Compound & Space group & System & Method & Remark & Result \\
\hline
amorphous In-Ga-Zn oxide (In:Ga:Zn = 10:1:1) & - & O atom (bonded to 4 In; 2.35 Å from the defect) at interstitial H (charge -1; as a hydroxyl; nearest metals In at 2.4 Å, In at 2.5 Å, In at 2.7 Å, In at 2.9 Å and Ga at 3.2 Å) & r2SCAN & such values missed their lab check; a learned potential made the glass; it may ionize in a larger cell; metals trap two of the electrons, and in HSE06 such forms are almost never as stable as charge +1; includes a lasting rearrangement of the glass & oxygen-17 quadrupolar coupling C_Q 1.74 MHz; EFG asymmetry parameter η 0.50 \\
amorphous indium gallium zinc oxide with an atomic ratio of In:Ga:Zn = 4:2:3 & - & O atom (bonded to 1 In, 1 Ga and 1 Zn; 3.67 Å from the defect) at an O vacancy holding one H (charge -1; as H on metal; the missing O was bonded to 2 In and 1 Ga; nearest metals In at 1.8 Å, In at 1.8 Å, Ga at 2.1 Å, In at 3.1 Å and Ga at 3.2 Å) & LAK on r2SCAN geometries & such values missed their lab check; a learned potential made the glass; it may ionize in a larger cell; metals trap two of the electrons, and in HSE06 such forms are almost never as stable as charge +1 & oxygen-17 quadrupolar coupling C_Q 3.93 MHz \\
reactant adduct in the vapor-phase protolysis step Ti(NH$_{2}$)$_{2}$Br$_{2}$ + NH$_{3}$ → Ti(NH$_{2}$)$_{3}$Br + HBr & - & singlet & PBE0-D3(BJ)//ωB97X-D3(BJ) & not checked against measurements & H − H(separated reactants) at 298 K -60.2 kJ mol⁻¹ \\
a single Ti adatom on Ag(100) & - & - & transition-state theory on RPBE with r2SCAN+rVV10's prefactor & the same calculation in r2SCAN+rVV10 missed its lab check on barriers; the prefactor is assumed, and may be tenfold off & surface exchange rate per path for the adatom at 25 °C 2.7e+07 s⁻¹; surface exchange rate per path for the adatom at 100 °C 3e+08 s⁻¹; surface exchange rate per path for the adatom at 250 °C 4.9e+09 s⁻¹; surface exchange rate per path for the adatom at 400 °C 2.3e+10 s⁻¹ \\
amorphous indium gallium zinc oxide with an atomic ratio of In:Ga:Zn = 1:3:6 & - & O atom (bonded to 4 Zn; 2.49 Å from the defect) at an O vacancy with one H 2.5 Å away (charge -1; as H on metal; the missing O was bonded to 1 Ga and 2 Zn; the metals nearest to the vacant site are Zn at 1.3 Å, Ga at 1.7 Å, Ga at 2.8 Å, Zn at 2.9 Å and Zn at 3.4 Å) & r2SCAN & such values missed their lab check; a learned potential made the glass; metals trap two of the electrons, and in HSE06 such forms are almost never as stable as charge +1 & oxygen-17 quadrupolar coupling C_Q 2.21 MHz; EFG asymmetry parameter η 0.64 \\
RhCp(cyclo[CH$_{2}$CH$_{2}$CHCHCH$_{2}$CHCHCH]) adsorbed on Rh(100) & - & - & optB88-vdW//rev-vdW-DF2 & the same calculation in rev-vdW-DF2 missed its lab check; an adsorbate's ring lies on the surface, and has nearly left its metal & ΔE$_{f}$ (vs. Rh(s), CH$_{4}$(g), H$_{2}$(g)) 10.89 eV \\
reaction Ru(EtCp)2* + O* → Ru(cyclo[C(CH2CH2)CHCHCHCH])(EtCp)* + OH* on Ru(10-11) & - & - & harmonic transition-state theory on optB88-vdW//rev-vdW-DF2 & the same calculation in rev-vdW-DF2 missed its lab check on barriers; an adsorbate's ring lies on the surface, and has nearly left its metal & log10 of the backward rate constant in site⁻¹ s⁻¹ at 300 °C and unit coverages -16.7 \\
bare Co(0001) surface & - & surface Co atom (bonded to 9 Co, and to O of the adsorbate; 0.1 Å above the adsorbate-free surface's top heavy atom; one of 2 alike) beside intact adsorbed acetone, coverage 1.19 per nm² & PBEsol ΔSCF on r2SCAN+rVV10 geometries & about the mean of a spin-split line & Co 2p3/2 BE shift from the substrate signal -0.15 eV \\
SiHCl$_{3}$ + GeH$_{4}$ → SiH$_{2}$Cl$_{2}$ + GeH$_{3}$Cl TS (ligand exchange, gas phase) & - & singlet path & ωB97X-D3(BJ) & - & imaginary-mode wavenumber (magnitude) 283 1/cm; Si–Ge distance for the extra bond between the two reactants 3.02 Å; Si-Ge Mayer bond order (extra bond between the reactants) 0.17; net charge of the first reactant fragment from Hirshfeld population analysis -0.21 e \\
NH$_{3}$-assisted In-O hydrolysis step in aqueous etching of In$_{2}$O$_{3}$ (modeled by the In(OH)$_{2}$(H$_{2}$O)-OIn(OH)$_{2}$(H$_{2}$O) cluster) & - & 3 further explicit waters, etchant at 1 mol/L, hydrolysis & PBE0-D3(BJ)/SMD//B3LYP-D4 & this method missed its lab check; rough, as its top isn't a saddle; the metal has fewer neighbors than in many solids, so may react far more easily than its film; the metal may hold too few waters; ωB97M-V's barriers on metals are below measured ones; forms with a further bridge, which can be much lower, were left out & free energy of activation ΔG$_{act}$ (25 °C, max. rise from reactants or any prior minimum) 29.5 kJ mol⁻¹; log10 k (Eyring, per bond, k in s⁻¹, 25 °C, 1 M etchant) 7.6 \\
unsupported (001) nanosheet comprising 6 cationic layers of m-Hf$_{0.5}$Zr$_{0.5}$O$_{2}$ (P21/c) & - & Hf and Zr in alternate planes, 2×1 cell, bare, doped with 1 Ge for Hf per 53 Å² cell, dopants in the middle layers & r2SCAN on r2SCAN+rVV10 geometries & not checked against measurements & Ge solution energy with rutile GeO$_{2}$ as reactant and monoclinic HfO$_{2}$ as product 0.599 eV per Ge \\
AlH(CH$_{3}$)$_{2}$* ⟶ AlH(CH$_{3}$)* + CH$_{3}$* on Al/Rh-terminated RhAl(110) with a CH$_{2}$CHCH$_{2}$ areal density of 3.0 per nm² & - & 1.01 nm² cell & harmonic transition-state theory on r2SCAN+rVV10//rev-vdW-DF2 & the same calculation in rev-vdW-DF2 missed its lab check on clean surfaces' barriers; the saddle has no imaginary mode on a rigid slab & log10 k$_{fwd}$ (s⁻¹) at 200 °C 2.4; log10 k$_{fwd}$ (s⁻¹) at 300 °C 4.1; log10 k$_{fwd}$ (s⁻¹) at 400 °C 5.4; log10 of the backward rate constant in site⁻¹ s⁻¹ at 300 °C and unit coverages 3.6; log10 of the reactive sticking coefficient at 300 °C, neglecting site blocking by the layer 0.0 \\
amorphous SiC:H with a hydrogen content of 42 at.% (simulation cell Si$_{40}$C$_{44}$H$_{60}$) & - & reaction Si-C + H2S → Si-SH + H-C of one molecule with one Si-C bond, lowest found in a search over such bonds & r2SCAN+rVV10 & barely checked against measurements; the glass is a bond-switching model; probably about 0.2 eV too low, to judge by coupled cluster on molecules & E$_{TS}$ (vs. free gas + empty glass) 1.35 eV \\
diamond (carbon) & - & Y$_{C}$, net spin 1 μB at charge +2 and 0 μB at charge +1 & HISS & may be a broken-symmetry spin state; the spin is unsure; such values missed their lab check & E(q = +2, R$_{eq}$ of q = +1) − E(q = +2, R$_{eq}$ of q = +2) 0.38 eV; S$_{HR}$ in charge state +2, from the geometry of charge state +1 15; ħΩ (charge +2, +2/+1 configuration coordinate) 25 meV; E(q = +1, R$_{eq}$ of q = +2) − E(q = +1, R$_{eq}$ of q = +1) 0.32 eV; S$_{HR}$ in charge state +1, from the geometry of charge state +2 13; ħΩ (charge +1, +2/+1 configuration coordinate) 25 meV \\
unsupported (100)-oriented slab of 6 cation layers from the P42/mnm body-centred tetragonal polymorph of AlN & - & indexed on a 5.3 × 5.3 × 3.1 Å cell, 2×1 cell, with 2 H2O taken up on each face per 33 Å² cell & PBEsol on r2SCAN+rVV10 geometries & the same calculation in r2SCAN+rVV10 missed its lab check & γ$_{surf}$ (mean of both faces, relative to the crystal and free H2O at 0 K) -0.86 J/m2; energy of adsorption on the initially bare film, per H$_{2}$O (negative when energetically favoured) -2.606 eV \\
monoclinic hafnia & P2$_{1}$/c & C$_{O}$–Ca$_{Hf}$ center, charge 0, spin 1, on the O site with 3 Hf at a mean 2.08 Å, about C1 symmetry, nucleus: O with 3 Hf at 2.02 to 2.10 Å, 2.67 Å from the atom with the most spin & HSE06 & - & smallest-magnitude principal value of the ¹⁷O hyperfine tensor -7.13 MHz; ¹⁷O principal hyperfine coupling constant (middle by magnitude) -7.20 MHz; oxygen-17 hyperfine interaction tensor eigenvalue farthest from zero -19.1 MHz; core-polarization contribution to the ¹⁷O isotropic hyperfine coupling constant 3.01 MHz \\
subsurface interstitial F under the Al-terminated NiAl(100) surface & - & 1.5 F atoms/nm², most stable site 2.15 to 4.3 Å deep & r2SCAN+rVV10 on rescaled rev-vdW-DF2 geometries & the same calculation in rev-vdW-DF2 missed its lab check on pure metals; the clean slab may be magnetic & E$_{abs}$ of F (gas ref. HF − 0.5 H$_{2}$, exothermic negative) 2.88 eV \\
bare Cu(100) surface & - & surface Cu atom (bonded to H and 8 Cu; level with the adsorbate-free surface's top heavy atom; one of 4 alike) beside reacted HBr (split into Br (on Cu) and H (on Cu)), coverage 0.99 per nm² & RPBE ΔSCF on r2SCAN+rVV10 geometries & other products may be lower & Cu 2p3/2 BE (vs. E$_{F}$, one-point calibration to experiment) 932.64 eV; Cu 2p3/2 BE shift from the substrate signal -0.17 eV \\
initially clean Mo(100) with 1.3 S atoms added per nm² & - & recoil ejection of S from the surface, kick along the outward normal to the S atom, which has 5 S-Mo bonds to the surface and is outermost, 0.79 nm² cell at 0 K & RPBE on r2SCAN geometries & the same calculation in r2SCAN missed its lab check on differences between elements' cohesive energies & energy cost of removing a neutral sulfur atom with all atomic positions fixed 6.30 eV \\
CH$_{2}$NH$_{2}$ on Si-terminated Mo$_{5}$Si$_{3}$(110) & - & - & r2SCAN+rVV10//rev-vdW-DF2 & the same calculation in rev-vdW-DF2 missed its lab check & energy of formation from CH$_{4}$(g), NH$_{3}$(g) and H$_{2}$(g) 0.40 eV \\
tetragonal (P42/nmc) Hf$_{0.5}$Zr$_{0.5}$O$_{2}$:Eu with Eu at a cation-site fraction of 12.5% and compensating V_O at an O-site fraction of 3.12% & - & stress-free, one quasi-random Hf14Zr14Eu4O62 cell & HSE06 & not checked against measurements; the tetragonal cell is distorted, and is tetragonal only on average; nearer to cubic than to tetragonal; 4f levels left out & calculated band gap E$_{g}$ (counting any defect levels) 5.64 eV \\
H/Ge(100)-(2×1) with H-Ge-Ge-H dimers & - & etch step (*Ge)2(*GeH)Ge• + Cl2(g) → (*Ge)2(*GeH)GeCl + Cl(g) (the dangling bond taking Cl from Cl2), 1.28 nm² cell & RPBE//r2SCAN+rVV10 & not checked against measurements; other bonds change too; without the halogen atom's spin-orbit coupling & energy of reaction for infinitely separated reactants and products -0.83 eV; energy of reaction from infinitely separated reactants to surface-bound products prior to desorption -2.20 eV \\
bare (110) surface of GaAs & - & etch step *GaF + F2(g) → *GaF-F + F (on 1 As), where F is shared with Ga (F2 splitting its F-F bond; once the site has reacted with 1 F2), 1.35 nm² cell & r2SCAN+rVV10 & the molecule first splits at other atoms; the saddle covers only a later part of the step & dipole change Δμ per cell along the outward surface normal (TS minus starting surface) -0.18 e Å \\
HZO (HfZrO$_{4}$) & Pc & N$_{i}$, net spin 1 μB at charge -2 and 0 μB at charge -3 & HSE06 & one charge is never the lowest (negative U); the same atoms are lower as another defect; the host also self-traps holes; such values missed their lab check & full width at half maximum of the emission band at 0 K for hole capture at charge -3 0.54 eV \\